First-principles data

Crystal	Case	Theory	Remark	pre-reaction complex (PRC) formation energy from the free gas molecule and the empty glass host [eV]
hydrogenated amorphous silicon carbide (SiC:H) with 42% H (modelled as Si40C44H60)	reaction Si-CH3 + H2O → Si-OH + CH4 of one molecule with one Si-CH3 bond, at one 1.89 Å bond picked for a low product, with the attacked Si bonded to 3 C and 1 Si, and the leaving C to 3 H and 1 Si at angles of 107°, 107° and 119° to the bond	PBE0-D3(BJ) on r²SCAN+rVV10 geometries	not checked against measurements; the glass is a bond-switching model	0.47
amorphous HfO2	reaction Hf-O + NH3 → Hf-NH2 + H-O of one molecule with one Hf-O bond, at one 2.25 Å bond picked as typical, with the attacked Hf bonded to 6 O, and the leaving O to 3 Hf at angles of 106° and 140° to the bond	rev-vdW-DF2 on r²SCAN+rVV10 geometries	not checked against measurements; a learned potential made the glass; other bonds change too; the search is unsure in glasses with a metal	0.86
amorphous phase of CaMgSi2O6	reaction Mg-O + H2O → Mg-OH + H-O of one molecule with one Mg-O bond, at one 2.1 Å bond picked for a low transition state, with the attacked Mg bonded to 4 O, and the leaving O to 1 Si, 1 Mg and 2 Ca at angles of 92°, 97° and 110° to the bond	r²SCAN on r²SCAN+rVV10 geometries	not checked against measurements; a learned potential made the glass; other bonds change too; the search is unsure in glasses with a metal; includes a lasting rearrangement of the glass	-0.29
B- and P-doped silica glass with B:P:Si = 3:2:14 (simulated as Si28B6P4O75)	reaction Si-O + HF → Si-F + H-O of one molecule with one Si-O bond, attack at the Si of one SiO4 unit, 1.62 Å bond taken as typical, leaving O shared by 2 Si with a bridging angle of 143°	rev-vdW-DF2 on r²SCAN+rVV10 geometries	not checked against measurements; the glass is a bond-switching model	-0.17
amorphous phase of HfAl2O5	reaction Hf-O + H2O → Hf-OH + H-O of one molecule with one Hf-O bond, at one 3.89 Å bond picked for a low transition state and for a low product, with the attacked Hf bonded to 6 O, and the leaving O to 1 Al and 2 Hf at angles of 64°, 67° and 134° to the bond	PBE0-D3(BJ) on r²SCAN+rVV10 geometries	not checked against measurements; a learned potential made the glass; other bonds change too; the search is unsure in glasses with a metal; counted from a lower form of the glass	-1.04
silicon-rich hydrogenated amorphous silicon nitride (SiN:H) with 13% H (modelled as Si52N56H16)	reaction Si-N + H2 → Si-H + H-N of one molecule with one Si-N bond, at one 1.75 Å bond picked as typical, with the attacked Si bonded to 4 N, and the leaving N to 3 Si at angles of 125° and 127° to the bond	r²SCAN on r²SCAN+rVV10 geometries	not checked against measurements; the glass is a bond-switching model	-0.04
amorphous SiOCN with 11% H (modelled as Si40O40N18C10H14)	reaction Si-N + HCl → Si-Cl + H-N of one molecule with one Si-N bond, at one 1.72 Å bond picked as typical, with the attacked Si bonded to 2 O and 2 N, and the leaving N to 3 Si at angles of 122° and 127° to the bond	r²SCAN+rVV10	not checked against measurements; the glass is a bond-switching model	0.50
amorphous ZrO2	reaction Zr-O + NH3 → Zr-NH2 + H-O of one molecule with one Zr-O bond, at one 2.03 Å bond picked for a low transition state, with the attacked Zr bonded to 7 O, and the leaving O to 3 Zr at angles of 106° and 110° to the bond	r²SCAN on r²SCAN+rVV10 geometries	not checked against measurements; a learned potential made the glass; other bonds change too; the search is unsure in glasses with a metal	-0.02
amorphous phase of ZrSiO4	reaction Si-O + H2O → Si-OH + H-O of one molecule with one Si-O bond, one site chosen for a low-lying TS, bond length 1.67 Å, attacked Si neighbors: 4 O, leaving O neighbors: 1 Si + 2 Zr, angles to the bond: 98°, 105°	r²SCAN+rVV10	not checked against measurements; a learned potential made the glass; other bonds change too; the search is unsure in glasses with a metal	-0.79
amorphous phase of HfSiO4	reaction Hf-O + NH3 → Hf-NH2 + H-O of one molecule with one Hf-O bond, attack on the Hf of an HfO6 unit at one 1.93 Å bond chosen for a low saddle point, leaving O shared by 2 Hf with a bridging angle of 144°	rev-vdW-DF2 on r²SCAN+rVV10 geometries	not checked against measurements; a learned potential made the glass; other bonds change too; the search is unsure in glasses with a metal	-0.60
phosphosilicate glass with one P to eight Si (modelled as Si32P4O74)	reaction Si-O + H2 → Si-H + H-O of one molecule with one Si-O bond, at one 1.63 Å bond picked for a low transition state, with the attacked Si bonded to 4 O, and the leaving O to 2 Si at an angle of 132° to the bond	PBE0-D3(BJ) on r²SCAN+rVV10 geometries	not checked against measurements; the glass is a bond-switching model	-0.15
organosilicate glass (SiCOH) with two methyl groups to three Si (modelled as Si27C18O45H54)	reaction Si-CH3 + H2 → Si-H + CH4 of one molecule with one Si-CH3 bond, at one 1.83 Å bond picked as typical, with the attacked Si bonded to 3 O and 1 C, and the leaving C to 3 H and 1 Si at angles of 109°, 110° and 113° to the bond	r²SCAN on r²SCAN+rVV10 geometries	not checked against measurements; the glass is a bond-switching model	-0.03